{"compound": "Pr3TlN", "space_group": "Pm-3m", "system": "(210) surface", "method": "DFT (r2SCAN)", "surface energy [J m⁻²]": 1.2}
{"compound": "monoclinic CsEuAsTe₃", "space_group": "P2₁/c, No. 14", "system": "(111̄) surface", "method": "r²SCAN+rVV10", "surface energy [J m⁻²]": 0.3}
{"compound": "C15 HfFe₂", "space_group": "Fd3̄m, No. 227", "system": "(210) surface", "method": "DFT (r2SCAN)", "surface energy [J m⁻²]": 2.7}
{"compound": "orthorhombic LaCo₂Ga₅ intermetallic", "space_group": "Immm, No. 71", "system": "(103) surface", "method": "DFT (r2SCAN)", "surface energy [J m⁻²]": 1.2}
{"compound": "monoclinic sodium gadolinium bromide (Na₃GdBr₆)", "space_group": "P2₁/c, No. 14", "system": "(100) surface", "method": "r²SCAN+rVV10", "surface energy [J m⁻²]": 0.3}
{"compound": "orthorhombic tantalum germanide (Ta₂Ge)", "space_group": "Pnma, No. 62", "system": "(001) surface", "method": "DFT (r2SCAN)", "surface energy [J m⁻²]": 2.3}
{"compound": "HoGa3", "space_group": "P63/mmc", "system": "(0001) surface", "method": "DFT (r2SCAN)", "surface energy [J m⁻²]": 1.0}
{"compound": "orthorhombic La₅RuSn₂ intermetallic", "space_group": "Pbam, No. 55", "system": "(100) surface", "method": "r²SCAN+rVV10", "surface energy [J m⁻²]": 0.9}
{"compound": "trigonal SnSiTe₃", "space_group": "P3̄1m, No. 162", "system": "(0001) surface", "method": "r²SCAN+rVV10", "surface energy [J m⁻²]": 0.2}
{"compound": "η-carbide-type Zr₃Zn₃O", "system": "(111) surface", "method": "r²SCAN+rVV10", "surface energy [J m⁻²]": 1.9}
{"compound": "hexagonal CaPd₄Ga₆ intermetallic", "space_group": "P6̄m2, No. 187", "system": "(202̄1) surface", "method": "DFT (r2SCAN)", "surface energy [J m⁻²]": 1.0}
{"compound": "monoclinic niobium palladium telluride (NbPd₂Te₃)", "space_group": "P2₁/m, No. 11", "system": "(101̄) surface", "method": "DFT (r2SCAN)", "surface energy [J m⁻²]": 0.1}